DFT results

Task: estimate the r²SCAN with HSE06 band edges result for interstitial V in Ba2VN3 in Cmce (remark: further charges may be stable).
Answer: classical barrier for nonradiative hole capture in charge state +2 0.40 eV

Q: What does HSE06 + spin-orbit coupling give for Ge2As2Se5 in No. 164?
A: The σ/τ at zero doping and T = 300 K is 9.9e-06 ×10¹⁸ per Ω m s.

Q: What does r2SCAN meta-GGA give for the 197Au Mössbauer spectrum of Y2AgAu in No. 123?
A: The gold quadrupole splitting Δ is -0.52 mm/s, the electric field gradient V_zz at Au is -4.94 ×10²¹ V/m² and the gold electric field gradient (EFG) asymmetry parameter is 0.00.

Q: What does r²SCAN + spin-orbit coupling give for Mn2Ni3Rh3 in No. 47?
A: The magnetocrystalline anisotropy K is 0.39 MJ/m³ and the MAE is 0.049 meV per magnetic atom.

Task: estimate the r²SCAN + spin-orbit coupling result for WMnRh6 in No. 123.
Answer: orbital moment per Mn atom (M ∥ c) 0.035 μ_B and manganese orbital moment m_orb for S ∥ a 0.029 μ_B

Q: What does r²SCAN + spin-orbit coupling give for Ti4FeRh5 in No. 123?
A: The orbital moment per Fe atom (M ∥ c) is 0.051 μ_B and the iron orbital moment m_orb for S ∥ a is 0.055 μ_B.

Task: estimate the r2SCAN meta-GGA result for the 197Au Mössbauer spectrum of MoPd2Au in No. 166.
Answer: gold quadrupole splitting Δ 1.41 mm/s, electric field gradient V_zz at Au 13.3 ×10²¹ V/m² and gold electric field gradient (EFG) asymmetry parameter 0.00

Task: estimate the r²SCAN + spin-orbit coupling result for Li2MnVF6 in No. 146.
Answer: orbital moment per Mn atom (M ∥ c) 0.003 μ_B and manganese orbital moment m_orb for S ∥ a 0.003 μ_B

Q: What does HSE06 hybrid DFT give for K4Ce3AgS8 in No. 166?
A: The computed band gap is 1.19 eV.

Q: What does r2SCAN meta-GGA give for CaYAg in I4mm?
A: The electric field gradient V_zz at Ca is -1.48 ×10²¹ V/m², the calcium electric field gradient (EFG) asymmetry parameter is 0.06, the electric field gradient V_zz at Y is 0.97 ×10²¹ V/m² and the yttrium electric field gradient (EFG) asymmetry parameter is 0.56.

Q: What does r²SCAN + spin-orbit coupling give for MgAlVO4 in Imma?
A: The magnetocrystalline anisotropy K is 0.075 MJ/m³ and the MAE is 0.032 meV per magnetic atom.

Task: estimate the HSE06 + spin-orbit coupling result for positive charge carriers (holes) in BiCuO2 in No. 12.
Answer: thermopower at 600 K for a doping level of 1e+18 cm⁻³ 791 μV K⁻¹, thermopower at 600 K for a doping level of 1e+19 cm⁻³ 592 μV K⁻¹, thermopower at 600 K for a doping level of 1e+20 cm⁻³ 394 μV K⁻¹ and thermopower at 600 K for a doping level of 1e+21 cm⁻³ 195 μV K⁻¹

Q: What does r²SCAN with hybrid band edges give for amorphous Al0.9Y0.1O0.91N0.39 on top of 4H-SiC (remark: a learned potential made the glass; this method failed a lab check: barrier for electrons)?
A: The CBM of Al0.9Y0.1O0.91N0.39 relative to 4H-SiC is 0.466 eV.

Q: What does r²SCAN with HSE06 band edges give for a substitutional nitrogen impurity at the oxygen site (N_O) in monoclinic Sr2SiO4 (Wyckoff position 4e at (0.29, 0.0, 0.57))?
A: The E(3+/2+) - E_VBM is 0.55 eV.

Q: What does r²SCAN+rVV10 give for a cubic TaN (100)/tetragonal NbP (001) junction (remark: the work of separation and contact potential missed their lab checks)?
A: The work of separation per unit area is 1.80 J/m^2 and the junction contact potential is -0.72 eV.

Task: estimate the r²SCAN + spin-orbit coupling result for LaPdScTe3 in P21/m (remark: The undoped crystal's own electrons and holes change the coefficient by 10 μV/K or more up to 10²⁰ per cm³ at 300 K, up to 10²⁰ at 600 K and up to 10²⁰ at 900 K, and the second set's often at heavier doping and lower temperature too. Those values, of which some even have their sign reversed, hang on the overlap, and on giving electrons and holes the same relaxation time. r2SCAN can close a real gap).
Answer: Seebeck coefficient at zero doping and T = 300 K -2 μV K⁻¹

Q: What does r2SCAN meta-GGA give for the 193Ir Mössbauer spectrum of Nb5IrPt4 in No. 123?
A: The iridium quadrupole splitting Δ is 0.41 mm/s, the electric field gradient V_zz at Ir is 2.66 ×10²¹ V/m² and the iridium electric field gradient (EFG) asymmetry parameter is 0.00.

Q: What does r2SCAN meta-GGA give for La2Rh3IrGe4 in No. 115?
A: The electric field gradient V_zz at Ir is 5.37 ×10²¹ V/m² and the iridium electric field gradient (EFG) asymmetry parameter is 0.00.

Q: What does r²SCAN with HSE06 band edges give for an oxygen-on-selenium antisite defect (O_Se) in Tb3ONSe2 in No. 12 (4i site, fractional coordinates 0.21, 0, 0.15, growth regime where this defect forms most readily)?
A: The ΔE_f(q = +1) with the Fermi energy at the VBM is 1.40 eV and the ΔE_f(q = 0) with the Fermi energy at the VBM is 1.47 eV.

Q: What does DD-RSH-CAM give for a gallium-on-germanium antisite defect (Ga_Ge) in SrGa2Ge2O8 in No. 14 (Wyckoff position 4e at (0.06, 0.08, 0.74)) (remark: further charges may be stable)?
A: The E(+/0) - E_VBM is 2.64 eV and the E_CBM - E(+/0) is 4.97 eV.

Task: estimate the r2SCAN meta-GGA result for PrOs4Sb12 in No. 204.
Answer: electric field gradient V_zz at Os 13.8 ×10²¹ V/m², osmium electric field gradient (EFG) asymmetry parameter 0.00, absolute value of eQV_zz/h at the osmium nucleus 288 MHz and Os NQR frequency ν_NQR (highest line) 144 MHz

Q: What does r²SCAN + spin-orbit coupling give for Fe2Pd5Au2 in No. 12?
A: The magnetocrystalline anisotropy K is 0.047 MJ/m³ and the MAE is 0.020 meV per magnetic atom.

Q: What does r2SCAN meta-GGA give for PtAgAu4 in No. 36?
A: The electric field gradient V_zz at Pt is -4.45 ×10²¹ V/m² and the platinum electric field gradient (EFG) asymmetry parameter is 0.37.

Task: estimate the r2SCAN meta-GGA result for BaIrN in No. 131.
Answer: visible light transmission (VLT) through a 10 nm film 49 %